SnAs2S4 in Pnma, orthorhombic / r2SCAN meta-GGA / hole mass (harmonic mean over directions) 1.495 m_e
ScGaBN3 in P-3m1, trigonal / r2SCAN meta-GGA / hole mass (harmonic mean over directions) 1.095 m_e
GeSi4C5 in I-4m2, on the lattice of SnSi4C5 / GFN1-xTB (tight binding) / hole mass (harmonic mean over directions) 0.689 m_e
SnPbZrTiO6 in Imm2, orthorhombic, under biaxial strain of +2.4% in the (001) plane / r2SCAN meta-GGA / hole mass (harmonic mean over directions) 0.672 m_e / energy relative to the unstrained cell 8.243 meV/atom / mean in-plane stress, positive in tension 4.465 GPa
ScGaO3 in C2/m, monoclinic, under +3.38% shear between [001] and [010] / DFT-LDA (remark: doubtful) / hole mass (harmonic mean over directions) 1.350 m_e
Si2As3PO14 in P1, +2% biaxial strain in the (001) plane, other dimensions held / DFT (PBEsol) / hole mass (harmonic mean over directions) 2.462 m_e / mean in-plane stress, positive in tension 6.591 GPa
Li2TaSbO6 in R3 / DFT-LDA / hole mass (harmonic mean over directions) 2.107 m_e
TiZrO4 in Cmmm, orthorhombic / r2SCAN meta-GGA / hole mass (harmonic mean over directions) 1.958 m_e
BaPbSn2O6 in I4mm, tetragonal / PBE+U (remark: doubtful) / hole mass (harmonic mean over directions) 1.220 m_e
ZrSiC2 in P3m1, trigonal / WC / hole mass (harmonic mean over directions) 1.149 m_e
SrCdO2 in R-3m / DFT-LDA (remark: doubtful) / hole mass (harmonic mean over directions) 0.938 m_e / shear modulus (Hill average) 47.15 GPa / Young's modulus (Hill average) 126.0 GPa / Poisson's ratio (Hill average) 0.336 / longitudinal speed of sound in a polycrystal 5.309 km/s / transverse speed of sound in a polycrystal 2.639 km/s
Mg2HgZnO4 in Amm2, orthorhombic / DFT (PBE) (remark: doubtful) / hole mass (harmonic mean over directions) 0.919 m_e